First-principles data

Ga-site Sn with added H close to the a-HfO₂/a-InGa₃Zn₂O₈ interface, 2.6 Å into the amorphous InGa3Zn2O8 from interface 1
functional: r²SCAN
remark: one site in one model; binding against interstitial H probably comes from the glass's unlike sites, not an attraction; includes a wider rearrangement of the stack; not checked against measurements
E_bind (> 0 if bound) relative to interstitial H 4.9 Å into amorphous InGa₃Zn₂O₈, E_F at mid-gap (a-InGa₃Zn₂O₈): 0.28 eV